At the DFT-LDA level, wurtzite GaN with Ca on 8.33% of the cation sites and Ta on 4.17% of the cation sites (stress-free, one quasi-random Ga42Ca4Ta2N48 cell, single domain) (remark: not checked against measurements) shows a piezoelectric coefficient e33 of 1.04 C m⁻², a piezoelectric coefficient e31 of -0.47 C m⁻², a piezoelectric coefficient e15 of -0.32 C m⁻² and a thin-film piezoelectric stress constant e31,f (clamped) of -0.84 C m⁻².

According to rev-vdW-DF2 with HSE06 band edges, a substitutional B impurity at the In site (BIn) in ordered In₀.₁₂₅Al₀.₈₇₅N [Cm, monoclinic] (ordered compound, μi set to the pure elements) (remark: not checked against measurements) has a defect formation energy at mid-gap of -1.88 eV and a defect charge state q (EF at midgap) of 0.00 e.

At the binary-encounter-Bethe (BEB) theory on Hartree-Fock orbitals with an ωB97M-V threshold level, gaseous TiEtCl (name: chloro(ethyl)titanium) (remark: not checked against measurements; its ionization threshold is unsure; Hartree-Fock's electronic state may differ from DFT's) shows a k_ion (Maxwellian electrons, kBT = 2 eV) of 5.9e-16 m³/s, a k_ion (Maxwellian electrons, kBT = 3 eV) of 3.7e-15 m³/s, a k_ion (Maxwellian electrons, kBT = 5 eV) of 2e-14 m³/s and a k_ion (Maxwellian electrons, kBT = 10 eV) of 9.6e-14 m³/s.

At the harmonic transition-state theory on r²SCAN+rVV10//rev-vdW-DF2 level, the elementary step TiHCl₃* + H* ⟶ TiCl₃* + H₂* on Al-terminated γ-phase TiAl(110) (remark: the same calculation in rev-vdW-DF2 missed its lab check on barriers; the saddle is only one stage's, and another may be higher; DFT didn't follow the whole path; the slab's lower magnetic state isn't used) shows a log₁₀(k1/s⁻¹), forward step, per site with θ = 1 for each adsorbed reactant, T = 200 °C of -2.6, a log₁₀(k1/s⁻¹), forward step, per site with θ = 1 for each adsorbed reactant, T = 300 °C of 0.3 and a log₁₀(k1/s⁻¹), forward step, per site with θ = 1 for each adsorbed reactant, T = 400 °C of 2.2.

According to r²SCAN + T-matrix and Boltzmann transport, C on In's site in zinc-blende InP [F-43m] (charge +1, no free-carrier scattering, 1e20 defects/cm³) (remark: this method missed its lab check on dopants that give free carriers) has a phonon thermal conductivity at room temperature with the defect's mass mismatch but unchanged force constants of 33.5 W/(m·K).

According to a collision-limit estimate on PBE0-D3(BJ), the gas-phase reaction CF4 → CF3 + F (remark: not checked against measurements) has a log10(k∞,max/s⁻¹) at 200 °C of -39.5, a log10(k∞,max/s⁻¹) at 300 °C of -29.4 and a log10(k∞,max/s⁻¹) at 400 °C of -22.3.

According to r²SCAN, a Zn atom (bonded to 4 O; 3.11 Å from the defect) at interstitial H (charge -1; as H on metal; nearest metals Zn at 1.6 Å, Zn at 1.6 Å, In at 2.7 Å, Zn at 3.1 Å and Zn at 3.2 Å) in a-In–Ga–Zn–O with cation ratio In:Ga:Zn = 1:3:6 (remark: not checked against measurements; a learned potential made the glass; usually not the lowest form at this charge; includes a lasting rearrangement of the glass; without the cell's charged background, about 0.2 eV higher per unit of positive charge; with the core hole its sign may differ) has an initial-state zinc 1s core-electron binding energy minus its mean value in the film without defects of -0.02 eV and a ΔEB(Zn 1s, initial state) with respect to the same site in the defect-free cell of 0.05 eV.

According to one-shot HSE06 on r²SCAN+rVV10 orbitals and geometries, a freestanding (101)-oriented tetragonal ZrO₂ (P42/nmc) thin film with a thickness of 5 cation layers (planes indexed using lattice constants 3.6, 3.6, 5.2 Å, after adsorption of 5 H₂O on each face of the 45 Å² cell) (remark: not checked against measurements) has an energy with respect to the bulk monoclinic (P21/c) phase and isolated H₂O at 0 K of -5.9 meV per cation and a parent bulk phase energy with the monoclinic (P21/c) bulk set to zero of 96.6 meV per cation.

According to scalar-relativistic CCSD(T), an isolated Ca⁰–Kr⁰ atom pair (lowest electronic state found, head-on collision, vs. center-of-mass energy) (remark: not checked against measurements) has a distance of closest approach r0 at E = 1 eV of 2.532 Å, a distance of closest approach r0 at E = 3 eV of 2.159 Å, a distance of closest approach r0 at E = 10 eV of 1.792 Å, a distance of closest approach r0 at E = 30 eV of 1.454 Å, a distance of closest approach r0 at E = 300 eV of 0.809 Å and a distance of closest approach r0 at E = 1000 eV of 0.546 Å.

At the r²SCAN level, a Zn atom (neighbours O at 1.94, 1.94 and 2.09 Å; H at 1.62 Å; nearest metal Zn at 2.85 Å; 1.62 Å from the defect) at interstitial H (charge -1; as H on metal; nearest metals Zn at 1.6 Å, Zn at 1.7 Å, In at 3.2 Å, In at 3.4 Å and Zn at 3.4 Å) in low-density a-InGaZnO₄ (ρ = 5.53 g/cm³) (remark: not checked against measurements; a learned potential made the glass; usually not the lowest form at this charge; without the cell's charged background, about 0.2 eV higher per unit of positive charge; with the core hole its sign may differ) shows an initial-state zinc 1s core-electron binding energy minus its mean value in the film without defects of 0.61 eV and a ΔEB(Zn 1s, initial state) with respect to the same site in the defect-free cell of 0.73 eV.

According to PBE0-D3(BJ)//ωB97X-D3(BJ), gaseous Fe(CO) (name: carbonyliron) (remark: not checked against measurements) has a VDE of the anion of 0.99 eV.

According to harmonic transition-state theory on rev-vdW-DF2, the reaction AlH(CH3)2Cl* + Rh(PF3)2* → Al(CH3)2Cl* + RhH(PF3)2* on Al/Rh-terminated RhAl(110) (remark: this method missed its lab check on barriers; the barrier may be far too high, as the path may not begin at the reactant's lowest pose; only an estimate, as no saddle converged) has a log10 of the reverse rate coefficient in s⁻¹ per surface site at 300 °C, for unit coverages of the reacting species of 1.7.